Simulation summary

AgAl7 (space group R-3m), (11-20) surface, 7.2 Å film by SOGGA -> WF 4.04 eV
orthorhombic ScTi<sub>2</sub>NbC<sub>4</sub> (space group #74) by r²SCAN+rVV10 -> formation enthalpy -0.91 eV/atom
orthorhombic CsKPtTe<sub>2</sub> (space group #44) by PBEsol -> average volume per atom 34.8 Å³/atom
tetragonal Zr<sub>2</sub>AgAl<sub>2</sub> (space group #127) by r2SCAN -> lattice parameter a 6.658 angstrom, c-axis lattice parameter 4.308 angstrom
YAuO2 (space group P63/mmc), (10-10) surface, 6.1 Å film by PBEsol -> VBM depth below vacuum 5.62 eV
(100) monoclinic Li<sub>5</sub>CuO<sub>4</sub> surface (space group #12), 4.5 Å film by HSEsol -> calculated min. direct gap 2.682 eV
orthorhombic Zn<sub>3</sub>STe<sub>2</sub> (space group #21) by HSE06 -> calculated width of the largest electronic gap close to E<sub>F</sub> 1.183 eV, calculated gap between the highest occupied and lowest unoccupied levels 1.183 eV
1T-hafnium(IV) selenide, ruthenium-on-hafnium substitution (RuHf), 25% Ru by HSE06 (remark: doubtful: the k-mesh, or the interpolation on it, may be too coarse) -> calculated gap between the highest occupied and lowest unoccupied levels 0.071 eV
cubic Sc<sub>6</sub>Ga<sub>2</sub>O (space group #225), neutral scandium on the gallium site (ScGa), 36-atom cell, from the pure elements by LDA (remark: doubtful: it includes the strain energy of another functional's geometry) -> E<sub>f</sub> 1.95 eV
(100) orthorhombic VPd<sub>2</sub> surface (space group #71), 9.4 Å film by PBEsol -> surface energy per unit area 2.38 J/m^2
(110) cubic Zr<sub>2</sub>MoRh surface (space group #225), 9.2 Å film by HSE06 -> calculated band-gap energy 0.00 eV
orthorhombic CaNb<sub>3</sub>O<sub>6</sub> (space group #71), selenium-on-oxygen substitution (SeO) (site 3 of 3), 1 in 24 by r2SCAN -> lattice parameter a 6.756 angstrom, b-axis lattice constant 7.154 angstrom, c-axis lattice parameter 10.40 angstrom, ⟨d⟩ from the doped site to its 3 NNs 2.497 angstrom, relative change in volume per atom 3.317 %
hexagonal Mo<sub>3</sub>VSe<sub>8</sub> (space group #187), chromium-on-molybdenum substitution (Cr<sub>Mo</sub>) (site 2 of 2), 1 in 9 by rVV10 -> substitution energy 0.74 eV
Ti17Sn (space group P6/mmm), close pair by SevenNet-l3i5 (machine-learned potential) -> E<sub>int</sub> of the pair (< 0 for attraction) 0.584 eV
tetragonal LaIr<sub>4</sub>B<sub>4</sub> (space group #86) by r²SCAN+SOC -> DOS near E<sub>F</sub> (about ±0.4 eV) 0.307 states/eV per atom
CeSnBi2 (space group C2/m) by PET-OMat-S (machine-learned potential) -> average volume per atom 29.1 Å³/atom
tetragonal Ru<sub>2</sub>Co<sub>2</sub>PtAl<sub>5</sub> (space group #99), neutral vacancy on the cobalt sublattice (VCo) (14-fold site), 40-atom cell, from the pure elements by BEEF-vdW (remark: doubtful: it includes the strain energy of another functional's geometry) -> E<sub>f</sub> 1.35 eV
cubic CuAuSn (space group #216), neutral gold on the copper site (AuCu), 24-atom cell, from the pure elements by LDA (remark: doubtful: it includes the strain energy of another functional's geometry) -> E<sub>f</sub> -0.24 eV
CoCuAl (space group F-43m), Cd substituting for Cu, 1 in 16 by MACE-MPA-0 (machine-learned potential) -> substitution energy 1.09 eV
trigonal In<sub>2</sub>Al<sub>2</sub>N<sub>3</sub>P (space group #156), neutral vacancy on the aluminum sublattice (VAl) (site 1 of 2), 32-atom cell, from the pure elements by r²SCAN+SOC -> E<sub>f</sub> 4.74 eV
SrBe2N2 (space group I4/mcm), (101) surface, 8.9 Å film by r²SCAN+rVV10 -> VBM depth below vacuum 3.85 eV
(110) orthorhombic LaInOSe<sub>2</sub> surface (space group #39), 10.6 Å film by HSE06 -> calculated band-gap energy 2.59 eV
(010) monoclinic CuCdAlTe<sub>3</sub> surface (space group #8), 8.7 Å film by SOGGA (remark: doubtful: it includes the strain energy of another functional's geometry) -> surface energy per unit area 0.35 J/m^2
cubic niobium(II) oxide (space group #221), sulfur-on-oxygen substitution (SO), 1 in 12 by r2SCAN -> substitution energy 4.19 eV